Computed values

Within HISS+SOC, Na2PtS2 in Immm (remark: doubtful) is found to have a conduction-band effective mass of 0.44 m_0.
TiRuSi in Pnma was studied in mTASK, where its average DOS within approximately ±0.4 eV of the Fermi level equals 0.289 states/eV per atom.
Y2ScGe2(1 0 0) in P4/mbm (7.3 Å film) was studied in DFT (PBEsol), where its average DOS within approximately ±0.2 eV of the Fermi level equals 1.223 states/eV per atom.
Within r²SCAN+rVV10, La2IrPt3Ga4 in P-4m2 is found to have an average DOS within approximately ±0.4 eV of the Fermi level of 0.530 states/eV per atom.